Calculated properties

gaseous Sn(NEtMe)2, name: bis(ethylmethylamido)tin / r²SCAN-D4//ωB97X-D3(BJ) (remark: not checked against measurements) / vertical IP 6.97 eV / adiabatic ionization energy 6.79 eV / vertical electron affinity 0.18 eV / adiabatic electron affinity (EA_a) 0.55 eV / E(neutral) − E(anion) at the anion's equilibrium geometry 0.78 eV
gaseous MoCpBr2, name: dibromo(cyclopentadienyl)molybdenum / ωB97M-V//ωB97X-D3(BJ) (remark: not checked against measurements) / vertical IP 7.60 eV / adiabatic ionization energy 7.34 eV / vertical electron affinity 1.73 eV / adiabatic electron affinity (EA_a) 1.91 eV / E(neutral) − E(anion) at the anion's equilibrium geometry 2.06 eV
gaseous MoCp(NH2)2, name: diamido(cyclopentadienyl)molybdenum / r²SCAN-D4//ωB97X-D3(BJ) (remark: not checked against measurements; a ground state's spin is unsure) / vertical IP 6.10 eV / adiabatic ionization energy 5.81 eV / vertical electron affinity 0.14 eV / adiabatic electron affinity (EA_a) 0.32 eV / E(neutral) − E(anion) at the anion's equilibrium geometry 0.34 eV
gaseous C6H5Br, name: bromobenzene / PBE0-D3(BJ)//ωB97X-D3(BJ) / vertical IP 8.89 eV / adiabatic ionization energy 8.73 eV